Calculated properties

freestanding (-101)-oriented monoclinic ZrO2 (P21/c) thin film with a thickness of 8 cation layers, with 1 H2O taken up on each face per 35 Å² cell; r2SCAN+rVV10 (remark: not checked against measurements); average bond length of 3-fold coordinated surface O: 2.11 Å; average q_Bader of surface O bound to 3 cations: -1.32 e; mean OH–cation bond distance for surface OH with 1 cation neighbour: 1.98 Å; average q_Bader of surface OH bound to 1 cation: -0.65 e; average M–OH bond length for surface OH coordinated to 2 cations: 2.20 Å; Bader group charge averaged over surface OH species with 2-fold cation coordination: -0.69 e
dissociation of adsorbed HCHO into adsorbed CH2 and O on Rh(111); harmonic transition-state theory on rev-vdW-DF2 (remark: this method missed its lab check on barriers); log₁₀ of the forward rate constant kf (s⁻¹) at 200 °C: 2.1; log₁₀ of the forward rate constant kf (s⁻¹) at 300 °C: 4.1; log₁₀ of the forward rate constant kf (s⁻¹) at 400 °C: 5.5; log10 of the site-normalized backward rate constant in s⁻¹ at unit coverages, 300 °C: 0.2; log₁₀ of the surface reaction probability per collision from the gas phase at 300 °C: -3.9
the reaction Al(acac)(CH3)* → Al(CH3)* + acac* on Mo(110), acac: acetylacetonate; rev-vdW-DF2 (remark: DFT didn't follow the whole path); breaking Al-O bond distance at the TS: 2.24 Å; absolute value of the transition-state imaginary frequency, frozen slab: 82 cm-1; net atomic Bader charges summed over the adsorbate in the transition state: -1.18 e; zero-point energy correction to the forward activation energy: 0.01 eV
CH3N(CH)N on the (111) surface of platinum; r2SCAN+rVV10//rev-vdW-DF2 (remark: the same calculation in rev-vdW-DF2 missed its lab check); formation energy referenced to gas-phase CH4, NH3 and H2: 3.92 eV